DFT results

Task: estimate the HSE06 hybrid DFT result for the ZnAuGe(110) surface (F-43m, No. 216) (film 6.4 angstroms in thickness).
Answer: density of states within about 0.2 eV of the Fermi level 0.252 states/eV per atom

Task: estimate the HISS result for the Al3PdIr2Zr3(10-10) surface (P-62m, No. 189) (film 12.3 angstroms in thickness).
Answer: density of states within about 0.2 eV of the Fermi level 0.489 states/eV per atom

Task: estimate the HISS result for the (11-20) surface of SnSi8C (R3m) (3.8 Å film).
Answer: ionization potential 5.59 eV

Q: What does DFT-LDA give for GaAgTeSe (I2_12_12_1, No. 24)?
A: The energy of mixing from AgGaTe2 and AgGaSe2 in the P-4m2 structure is 7.047 meV/atom.

Task: estimate the DFT-LDA result for the neutral Al vacancy (V_Al) (site 1 of 2) in ordered Ga0.25Al0.75N (P-4m2, No. 115) (32-atom cell, μ_i = μ_i(pure element)) (remark: doubtful: it includes the strain energy of another functional's geometry).
Answer: defect formation energy 9.58 eV

Q: What does HSE06 hybrid DFT give for the tungsten dinitride(10-11) surface (P6_422, No. 181) (film 11.9 angstroms in thickness)?
A: The computed band gap is 0.55 eV.

Q: What does PBE0@PBE give for a (001)-cut slab of zirconia (approximately 8 Å thick, with Se on the outermost O sites)?
A: The ionization potential is 6.72 eV.

Task: estimate the GGA-PBEsol result for the CoCeSb2(101) surface (P4/nmm, No. 129) (film 7.8 angstroms in thickness) (remark: doubtful).
Answer: mean distance to the nearest neighbour 2.570 Å and shortest distance between two atoms 2.219 Å